Computed values

r2SCAN+rVV10 run on single Na atom on freestanding pristine monolayer 1H-MoS2, relaxed adsorption geometry (remark: the spin state depends on the k-mesh) finished: Hirshfeld atomic spin moment, Na = 0.00 μB, total magnetization = 1 μB
r2SCAN+rVV10 run on Na adatom on a free-standing 1T-HfS2 monolayer with a nearest-neighbour S divacancy across the layer, one vacancy in the top and one in the bottom face, transition state for permeation through the layer (remark: the spin state depends on the k-mesh) finished: Hirshfeld atomic spin moment, Na = 0.00 μB, total magnetization = 1 μB